Simulation summary

With r2SCAN shifted to the HSE06 gap, we obtain for K2Li2PaS4 (C2/m, no. 12) a refractive index at long wavelengths of 2.01, an electronic permittivity of 4.06, a refractive index at 589 nm of 2.09, a birefringence at long wavelengths of 0.090, a birefringence at 589 nm of 0.106 and an onset of direct absorption at 1 per μm of 2.55 eV. With DFT (r2SCAN), we obtain for Ta2RhGa3 (P6_3/mmc, no. 194) a colour CIELAB (L*) of 74, a colour CIELAB (a*) of 5, a colour CIELAB (b*) of -3 and a colour CIELAB (C*) of 6.